First-principles data

Compound & Theory & Remark & Result \\
\hline
P63/mmc Co(0001) on R-3m YOF(0001) & r2SCAN+rVV10 & this method failed a lab check: work of separation & ideal work of separation 0.519 J m-2 \\
CaMg2Sb2(0001) [P-3m1]/CuInS2(110) [I-42d] junction & r2SCAN+rVV10 & - & ideal work of separation 0.903 J m-2; shortest interatomic distance across the interface 2.39 Å; interfacial dipole -1.31 eV \\